{"compound": "gamma-InSe", "space_group": "R3m", "system": "P on Se's site, on the 3a site with 3 In neighbours at a mean 2.65 Å", "method": "DD-RSH-CAM", "remark": "this charge state isn't settled", "nearest-neighbour distance d_NN of P (neighbour: In), charge 0 [Å]": 2.51, "off-center distance of the P dopant, charge state 0 [Å]": 0.05}
{"compound": "indium(III) nitride", "system": "N-site P (P_N)", "method": "HSE06", "nearest-neighbour distance d_NN of P (neighbour: In), charge 0 [Å]": 2.43, "off-center distance of the P dopant, charge state 0 [Å]": 0.05}